At the DFT-r2SCAN level, the Tb-Fe-Al compound TbFeAl₄ [Pmma, No. 51] shows an energy of formation of -0.40 eV/atom.
According to r²SCAN+U, LaFe3(BO3)4 [R32] has a net moment of 0.00 μB/atom.
At the DFT-r2SCAN level, Li₂InO₂F [Pmmn, No. 59] shows a theoretical band gap of 3.39 eV.
At the r²SCAN+DMFT at 600 K with a fixed double counting level, FeNiP (iron nickel phosphide) [P6̄2m, No. 189] shows a magnetic ions' share of the states at the poorer edge of the gap by DMFT, taken as 0 if there is no gap or a wide band sets it of 0.00 % and a mean lasting moment of the Fe atoms by DMFT of 1.07 μB.
At the AFQMC on cohesion (against r²SCAN) level, Ca(N₃)₂ [Fddd, No. 70] shows a correction by AFQMC to the cohesive energy of -0.09 eV per atom.
According to r²SCAN+U, MgV₄O₁₀ (magnesium vanadium oxide) [P2₁, No. 4] has a largest atomic moment of 0.67 μB and a magnetisation of 0.00 T.
At the DFT-r2SCAN level, Ti₂ON [P4/mmm, No. 123] shows a density of 5.44 g/cm³, an energy above competing phases of 129 meV/atom and a states at Fermi level of 0.54 per eV per atom.
At the DFT-HSE06 level, Ca₃N₂ (calcium nitride) [P3̄m1, No. 164] shows a theoretical band gap of 2.82 eV. Experimentally, Ca3N2 (α, anti-bixbyite, Ia-3) has a band gap of 1.55 eV.
According to DFT-r2SCAN, MnAl₂Si (manganese aluminum silicide) [P4₂/mnm, No. 136] has a net moment of 0.00 μB/atom.
According to DFT-r2SCAN, the Sc-Co-Sn compound ScCoSn [Pnma, No. 62] (spin polarization neglected) has a theoretical band gap of 0.00 eV.
According to r²SCAN+rVV10, the (101) surface of ZnSnSbP [I212121] (remark: may be polar) has a surface energy of 0.74 J/m2.
At the r²SCAN+DMFT at 600 K with a fixed double counting, paramagnetic level, SrV10O15 [Cmce] (double counting: fixed, bands: r2scan, kelvin: 600) shows a paramagnet's gap by DMFT of 0.0 eV, a paramagnet's largest lasting local moment along one axis by DMFT of 1.95 μB and a largest instantaneous local moment along one axis by DMFT of 2.22 μB.